DFT results

DFT (r2SCAN) run on MgNaRbCl4 [Pnma] finished: density ρ = 2.04 g/cm^3, E_compound − E_competing phases = 47 meV/atom, cohesive energy = 3.40 eV atom⁻¹
DFT-PBEsol run on Zn2HfTiN4 [Cc] finished: density ρ = 7.63 g/cm^3, E_compound − E_competing phases = 48 meV/atom